Simulation summary

Calculations on HgSb2Te2Cl2 (No. 12) with PBEsol+D3 yield a calculated VBM–CBM gap of 0.52 eV. With optB88-vdW, we obtain for CuCN (No. 183) an E_f of 0.28 eV per atom. When CuCN (phase not stated) is measured, the formation enthalpy is 95 kJ/mol (298 K). Calculations on MoNb2Si2 (P4/mbm) with PET-MAD-S 1.6 (machine-learned potential) yield a G_Hill of 102.5 GPa, an E_VRH of 259.3 GPa, a single-crystal elastic constant C11 of 328.3 GPa, a single-crystal elastic constant C12 of 128.1 GPa, a single-crystal elastic constant C13 of 124.0 GPa and a single-crystal elastic constant C33 of 259.4 GPa. With DFT-r2SCAN, we obtain for wurtz-stannite Cu2MgSiSe4 (ε_[010] = +2.4%, uniaxial) (remark: doubtful) an εs of 9.1.